## β-Si3N4 in P63/m, at 10 GPa
GFN1-xTB (tight binding) results
m<sub>h</sub>* (harmonic average over directions): 1.625 m_e